Simulation summary

With DD-RSH-CAM, we obtain for the B_i defect in orthorhombic antimony sulfide a distance from the B atom to its nearest neighbour, S (charge +3) of 1.91 Å, a distance from the B atom to its nearest neighbour, S (charge +1) of 1.88 Å and a distance from the B atom to its nearest neighbour, S (charge -1) of 1.86 Å.